{"formula": "elementary step CH3C(O)2CC(O)O* + * → CH3C(O)O* + CC(O)O* on Rh(100)", "xc": "r2SCAN+rVV10//rev-vdW-DF2", "remark": "not checked against measurements", "ΔE_rxn (species adsorbed separately) [eV]": -0.62}
{"formula": "interstitial H near the interface between nitrided SiO2 and the (11-20) face of 4H-SiC", "case": "0.2 Å into the 4H-SiC from interface 1, bonded to 1 N at charge +1, bonded to 1 Si at charge -1", "xc": "hybrid DFT (HSE06)", "remark": "one site in one model; shallow levels aren't counted", "stable charge state at the VBM of 4H-SiC [e]": 1, "stable charge q for a Fermi energy at the 4H-SiC conduction-band edge [e]": -1}
{"formula": "H loss from CH2N* to give HCN* and H* on the Si-terminated (110) facet of Mo3Si already carrying 17.7 Si adatoms per nm²", "case": "A = 1.35 nm²", "xc": "harmonic transition-state theory on r2SCAN+rVV10//rev-vdW-DF2", "remark": "the same calculation in rev-vdW-DF2 missed its lab check on clean surfaces' barriers; the surface itself rearranges; the layer rearranges into a lower form than its reference; the search may have missed a lower arrangement of the layer", "log10 k_b (s⁻¹ per site, unit coverages) at 300 °C": 5.4}
{"formula": "hydroxylated α-Al2O3(0001), with 15.3 bridging OH per nm²", "case": "band of the antisymmetric C-H stretch of CH3 bonded to C (2 modes per cell) at the reacting site after the step O-H* + Ru(EtCp)2 → O-Ru(EtCp)* + EtCpH, 1.4 nm² cell", "xc": "DFT (PBEsol)", "remark": "not checked against measurements; the product may have lower forms", "IR intensity per cell with the field normal to the surface [km/mol]": 7.7}
{"formula": "Ge(001)-(2×1) with all other surface sites capped by H", "case": "reaction Cl* + H* → HCl(g) (recombinative desorption) at facing atoms of two dimer rows (Ge-Cl and Sn-H), surface supercell of 2.56 nm²", "xc": "r2SCAN+rVV10", "remark": "not checked against measurements", "ΔE_rxn (separated products) [eV]": 2.06, "ΔE_rxn (adsorbed products, before desorption) [eV]": 1.85, "energy cost of desorbing the gaseous product from the surface [eV]": 0.21}
{"formula": "monoclinic ZrO2", "sg": "P2_1/c, no. 14", "case": "Ir(Zr), charge +1, spin 1, about C1 symmetry, nucleus: O with 1 Ir at 1.98 Å and 3 Zr at 2.22 to 2.39 Å, 1.98 Å from the atom with the most spin", "xc": "DD-PBE0 on HSE06 geometries", "remark": "the ground state is unsure", "isotropic ¹⁷O HFCC [MHz]": -6.33, "¹⁷O dipolar hyperfine coupling T (A∥ = a_iso + 2T) [MHz]": 6.48, "¹⁷O quadrupolar coupling constant C_Q [MHz]": -4.02, "Voronoi atomic spin population ρ [electrons]": 0.144}
{"formula": "bare (10-10)-oriented ruthenium surface", "case": "ordered monolayer of the thiol C12H26S (R-SH → RS* + ½ H2, R = dodecyl), grafting density 4.36 molecules/nm², 1 per simulation cell", "xc": "BEEF-vdW on rev-vdW-DF2 geometries", "remark": "this kind of calculation missed its lab check; such changes were mostly too negative", "work-function modification Δϕ due to the coating [eV]": -0.92}
{"formula": "Si–H bond scission in SiH(OH)2-H by F⁻(aq)", "case": "associative attack at 1 molar etchant, with 3 more water molecules included explicitly", "xc": "ωB97M-V/SMD//B3LYP-D4", "remark": "this method missed its lab check", "ΔG‡(25 °C, largest rise from reactants or any earlier minimum) [kJ/mol]": 73.9, "lg(k/s⁻¹) per bond from Eyring theory at 25 °C and c(etchant) = 1 mol/L": -0.1, "decimal logarithm of the second-order Eyring rate coefficient per bond in dm³ mol⁻¹ s⁻¹ at 25 °C and infinite dilution": -0.1}
{"formula": "scission of the Si-N bond of Si(NH2)(OH)2-NHSiH3 (a Si3N4 model cluster) by H2F3⁻ in aqueous solution", "case": "associative attack at 1 molar etchant, with 3 more water molecules included explicitly", "xc": "r2SCAN-D4/SMD//B3LYP-D4", "remark": "this method missed its lab check; probably overstates the barrier, as another protonated group would leave first; ωB97M-V's Si-N barriers are far below those from measured etch rates", "ΔG‡(25 °C, largest rise from reactants or any earlier minimum) [kJ/mol]": 28.6, "lg(k/s⁻¹) per bond from Eyring theory at 25 °C and c(etchant) = 1 mol/L": 7.8}
{"formula": "SiO2(101) (α-cristobalite, 4.9 single silanols/nm²)", "case": "band of the bend of OH bonded to Hf (the higher in wavenumber of 2 such; one mode per cell) at the reacting site after the step O-Hf(NEtMe)(OH)2* + H2O → O-Hf(OH)3* + HNEtMe (earlier: Hf(NEtMe)4 binds at O-H and loses NEtMe as HNEtMe, then H2O replaces the grafted group's NEtMe with OH, releasing HNEtMe (twice)), simulation cell of 1.6 nm²", "xc": "r2SCAN+rVV10", "remark": "such values missed their lab check in r2SCAN+rVV10; the product may have lower forms; less sure, as it couples to atoms that were held", "harmonic frequency [1/cm]": 745}
{"formula": "Mo(110) with no preadsorbed species", "case": "band of the symmetric stretch of H bonded to Mo and Si (mixed with the antisymmetric stretch of H bonded to Mo and Si; one mode per cell) at the reacting site before the step SiH2* → SiH* + H* (earlier: SiH4 dissociates at its bond to H, then the fragment gives H to the face), simulation cell of 1.1 nm²", "xc": "DFT (PBEsol)", "remark": "such values missed their lab check in r2SCAN+rVV10", "harmonic frequency [1/cm]": 1560}
{"formula": "Zr-site-substituted BaZrO3 in the perovskite structure (6 Sn per 8 f.u.)", "case": "unstressed P4/mmm structure, one quasi-random configuration, a ≤ b ≤ c in pseudocubic notation", "xc": "r2SCAN+rVV10", "remark": "this method missed its lab check", "soft-mode frequency (E ∥ a) [1/cm]": 131, "frequency of the soft mode polarized along b [1/cm]": 131, "ω_soft (E ∥ c) [1/cm]": 130, "soft-mode share of the a-axis lattice permittivity": 0.35, "soft-mode share of the b-axis lattice permittivity": 0.35, "soft-mode share of the c-axis lattice permittivity": 0.30}